Simulation summary

formula	system	theory	remark	result
a-In-Zn-O (cation ratio In:Zn = 1:5)	O atom (neighbours Zn at 2.03 Å (which has 4 O), In at 2.15 Å (5 O), In at 2.21 Å (5 O), In at 2.28 Å (6 O); 2.7 Å from the defect) at an O vacancy (charge 0; the missing O was bonded to 1 In and 3 Zn; nearest metals Zn at 1.7 Å, Zn at 1.8 Å, Zn at 2.1 Å, In at 2.2 Å and Zn at 2.9 Å), spectral broadening 1 eV, measured ZnO peak used as the energy calibration standard	r2SCAN with a full core hole	not checked against measurements; a learned potential made the glass; it may ionize in a larger cell	absolute height of the 1st of 3 peaks in the oxygen K-edge absorption spectrum 1.08 Mb; absolute height of the 2nd of 3 peaks in the oxygen K-edge absorption spectrum 0.76 Mb; O K-edge XAS peak height (absolute cross section, 3rd of 3 peaks) 0.49 Mb
a-In-Zn-O (cation ratio In:Zn = 1:2)	O atom (neighbours Zn at 1.91 Å (which has 4 O), Zn at 2.01 Å (5 O), Zn at 2.06 Å (4 O), In at 2.12 Å (6 O)), non-defective cell, melt-quench realization 7, spectrum broadened by 1 eV, photon energies calibrated using the experimental ZnO peak	LAK with a full core hole on r2SCAN geometries	not checked against measurements; a learned potential made the glass	absolute height of the 1st of 5 peaks in the oxygen K-edge absorption spectrum 0.83 Mb; absolute height of the 2nd of 5 peaks in the oxygen K-edge absorption spectrum 0.74 Mb; O K-edge XAS peak height (absolute cross section, 3rd of 5 peaks) 0.83 Mb; maximum cross-section of the 4th of 5 peaks in the O K-edge absorption spectrum 0.43 Mb; maximum cross-section of the 5th of 5 peaks in the O K-edge absorption spectrum 0.42 Mb
amorphous InGaZnO4 of low density (5.53 g/cm³)	O atom (of a hydroxyl; neighbours Zn at 2.05 Å (which has 4 O), In at 2.16 Å (6 O), In at 2.57 Å (6 O); H at 0.968 Å; 0.97 Å from the defect) at interstitial H (charge +1; as a hydroxyl; nearest metals Zn at 2.4 Å, In at 2.6 Å, In at 2.7 Å, Ga at 2.9 Å and In at 3.4 Å), 1 eV broadening, energy scale calibrated to ZnO's measured peak	r2SCAN with a full core hole	not checked against measurements; a learned potential made the glass; includes a lasting rearrangement of the glass	absolute height of the 1st of 2 peaks in the oxygen K-edge absorption spectrum 1.35 Mb; absolute height of the 2nd of 2 peaks in the oxygen K-edge absorption spectrum 0.81 Mb
a-In-Zn-O (cation ratio In:Zn = 2:1)	O atom (neighbours In at 2.12 Å (which has 5 O), In at 2.15 Å (6 O), In at 2.39 Å (6 O), In at 2.40 Å (6 O)), non-defective cell, melt-quench realization 2, spectrum broadened by 1 eV, photon energies calibrated using the experimental ZnO peak	r2SCAN with a full core hole	not checked against measurements; a learned potential made the glass	absolute height of the 1st of 3 peaks in the oxygen K-edge absorption spectrum 1.53 Mb; absolute height of the 2nd of 3 peaks in the oxygen K-edge absorption spectrum 0.66 Mb; O K-edge XAS peak height (absolute cross section, 3rd of 3 peaks) 0.62 Mb
amorphous phase of In-Ga-Zn-O with 3:1:2 cation stoichiometry	O atom (neighbours Zn at 1.94 Å (which has 4 O), In at 2.16 Å (6 O), In at 2.33 Å (6 O), In at 2.34 Å (5 O)), non-defective cell, melt-quench realization 7, spectrum broadened by 1 eV, photon energies calibrated using the experimental ZnO peak	r2SCAN with half a core hole	not checked against measurements; a learned potential made the glass	absolute height of the 1st of 2 peaks in the oxygen K-edge absorption spectrum 1.01 Mb; absolute height of the 2nd of 2 peaks in the oxygen K-edge absorption spectrum 1.04 Mb
amorphous In-Ga-Zn oxide (In:Ga:Zn = 1:4:1)	O atom (neighbours Ga at 1.97 Å (which has 6 O), In at 2.12 Å (6 O), Ga at 2.16 Å (5 O), In at 2.16 Å (6 O)), defect-free, quenched sample 3, 1 eV broadening, energy scale calibrated to ZnO's measured peak	r2SCAN with half a core hole	not checked against measurements; a learned potential made the glass	absolute height of the 1st of 3 peaks in the oxygen K-edge absorption spectrum 1.14 Mb; absolute height of the 2nd of 3 peaks in the oxygen K-edge absorption spectrum 1.02 Mb; O K-edge XAS peak height (absolute cross section, 3rd of 3 peaks) 1.00 Mb
a-Ga-Zn-O (cation ratio Ga:Zn = 1:5)	O atom (neighbours Ga at 1.81 Å (which has 4 O), Zn at 1.99 Å (4 O), Zn at 2.00 Å (4 O), Zn at 2.20 Å (5 O)), non-defective cell, melt-quench realization 1, spectrum broadened by 1 eV, photon energies calibrated using the experimental ZnO peak	r2SCAN with half a core hole	not checked against measurements; a learned potential made the glass	absolute height of the 1st of 2 peaks in the oxygen K-edge absorption spectrum 1.22 Mb; absolute height of the 2nd of 2 peaks in the oxygen K-edge absorption spectrum 0.43 Mb
a-In-Ga-O (cation ratio In:Ga = 1:1)	O atom (neighbours Ga at 1.88 Å (which has 4 O), Ga at 2.00 Å (6 O), In at 2.27 Å (6 O), In at 2.43 Å (6 O)), non-defective cell, melt-quench realization 6, spectrum broadened by 1 eV, photon energies calibrated using the experimental ZnO peak	LAK with a full core hole on r2SCAN geometries	not checked against measurements; a learned potential made the glass	absolute height of the 1st of 2 peaks in the oxygen K-edge absorption spectrum 1.01 Mb; absolute height of the 2nd of 2 peaks in the oxygen K-edge absorption spectrum 0.88 Mb
Ga2O3 (amorphous)	O atom (neighbours Ga at 1.87 Å (which has 4 O), Ga at 1.91 Å (4 O), Ga at 1.92 Å (3 O); 3.22 Å from the defect) at an O vacancy (charge 0; the missing O was bonded to 3 Ga; nearest metals Ga at 1.4 Å, Ga at 1.7 Å, Ga at 2.5 Å, Ga at 3.3 Å and Ga at 3.4 Å), spectral broadening 1 eV, measured ZnO peak used as the energy calibration standard	LAK with a full core hole on r2SCAN geometries	not checked against measurements; a learned potential made the glass	absolute height of the 1st of 3 peaks in the oxygen K-edge absorption spectrum 0.79 Mb; absolute height of the 2nd of 3 peaks in the oxygen K-edge absorption spectrum 1.35 Mb; O K-edge XAS peak height (absolute cross section, 3rd of 3 peaks) 0.38 Mb
a-Ga-Zn-O (cation ratio Ga:Zn = 1:2)	O atom (of a hydroxyl; neighbours Zn at 1.93 Å (which has 4 O), Zn at 2.01 Å (4 O); H at 0.970 Å; 0.97 Å from the defect) at interstitial H (charge +1; as a hydroxyl; nearest metals Zn at 2.5 Å, Zn at 2.7 Å, Zn at 2.8 Å, Ga at 2.8 Å and Ga at 3.1 Å), spectral broadening 1 eV, measured ZnO peak used as the energy calibration standard	r2SCAN with half a core hole	not checked against measurements; a learned potential made the glass; includes a lasting rearrangement of the glass	absolute height of the 1st of 2 peaks in the oxygen K-edge absorption spectrum 1.22 Mb; absolute height of the 2nd of 2 peaks in the oxygen K-edge absorption spectrum 0.52 Mb
amorphous phase of In-Ga-Zn-O with 2:3:1 cation stoichiometry	O atom (neighbours Zn at 1.96 Å (which has 4 O), Ga at 2.03 Å (5 O), In at 2.11 Å (6 O), In at 2.33 Å (6 O)), non-defective cell, melt-quench realization 6, spectrum broadened by 1 eV, photon energies calibrated using the experimental ZnO peak	r2SCAN with half a core hole	not checked against measurements; a learned potential made the glass	absolute height of the 1st of 4 peaks in the oxygen K-edge absorption spectrum 1.06 Mb; absolute height of the 2nd of 4 peaks in the oxygen K-edge absorption spectrum 0.84 Mb; O K-edge XAS peak height (absolute cross section, 3rd of 4 peaks) 0.84 Mb; maximum cross-section of the 4th of 4 peaks in the O K-edge absorption spectrum 0.40 Mb
amorphous phase of In-Ga-Zn-O with 10:1:1 cation stoichiometry	O atom (neighbours Ga at 1.99 Å (which has 5 O), In at 2.10 Å (5 O), In at 2.16 Å (5 O), In at 2.48 Å (6 O)), non-defective cell, melt-quench realization 6, spectrum broadened by 1 eV, photon energies calibrated using the experimental ZnO peak	r2SCAN with a full core hole	not checked against measurements; a learned potential made the glass	absolute height of the 1st of 2 peaks in the oxygen K-edge absorption spectrum 1.14 Mb; absolute height of the 2nd of 2 peaks in the oxygen K-edge absorption spectrum 0.94 Mb
amorphous phase of In-Ga-Zn-O with 5:1:6 cation stoichiometry	O atom (of a hydroxyl; neighbours In at 2.06 Å (which has 6 O), In at 2.42 Å (5 O); H at 0.983 Å; 0.98 Å from the defect) at interstitial H (charge +1; as a hydroxyl; nearest metals Ga at 2.4 Å, In at 2.6 Å, Zn at 2.9 Å, In at 3.1 Å and In at 3.2 Å), spectral broadening 1 eV, measured ZnO peak used as the energy calibration standard	r2SCAN with half a core hole	not checked against measurements; a learned potential made the glass	absolute height of the 1st of 3 peaks in the oxygen K-edge absorption spectrum 0.76 Mb; absolute height of the 2nd of 3 peaks in the oxygen K-edge absorption spectrum 0.96 Mb; O K-edge XAS peak height (absolute cross section, 3rd of 3 peaks) 1.22 Mb
amorphous phase of In-Ga-Zn-O with 1:1:4 cation stoichiometry	O atom (neighbours Zn at 1.89 Å (which has 4 O), Zn at 1.94 Å (4 O), Zn at 1.95 Å (4 O)), non-defective cell, melt-quench realization 6, spectrum broadened by 1 eV, photon energies calibrated using the experimental ZnO peak	r2SCAN with half a core hole	not checked against measurements; a learned potential made the glass	absolute height of the 1st of 4 peaks in the oxygen K-edge absorption spectrum 1.04 Mb; absolute height of the 2nd of 4 peaks in the oxygen K-edge absorption spectrum 0.99 Mb; O K-edge XAS peak height (absolute cross section, 3rd of 4 peaks) 0.60 Mb; maximum cross-section of the 4th of 4 peaks in the O K-edge absorption spectrum 0.53 Mb
amorphous In-Zn oxide (In:Zn = 5:1)	O atom (neighbours Zn at 2.08 Å (which has 4 O), In at 2.18 Å (5 O), In at 2.20 Å (6 O), In at 2.35 Å (6 O)), defect-free, quenched sample 2, 1 eV broadening, energy scale calibrated to ZnO's measured peak	r2SCAN with half a core hole	not checked against measurements; a learned potential made the glass	absolute height of the 1st of 2 peaks in the oxygen K-edge absorption spectrum 0.89 Mb; absolute height of the 2nd of 2 peaks in the oxygen K-edge absorption spectrum 1.29 Mb
amorphous phase of In-Ga-Zn-O with 5:1:3 cation stoichiometry	O atom (of a hydroxyl; neighbours Ga at 1.87 Å (which has 4 O), In at 2.18 Å (5 O); H at 0.990 Å; 0.99 Å from the defect) at interstitial H (charge +1; as a hydroxyl; nearest metals In at 2.5 Å, Ga at 2.5 Å, Zn at 2.9 Å, In at 2.9 Å and In at 3.1 Å), spectral broadening 1 eV, measured ZnO peak used as the energy calibration standard	r2SCAN with half a core hole	not checked against measurements; a learned potential made the glass; includes a lasting rearrangement of the glass	absolute height of the 1st of 3 peaks in the oxygen K-edge absorption spectrum 1.09 Mb; absolute height of the 2nd of 3 peaks in the oxygen K-edge absorption spectrum 1.17 Mb; O K-edge XAS peak height (absolute cross section, 3rd of 3 peaks) 0.90 Mb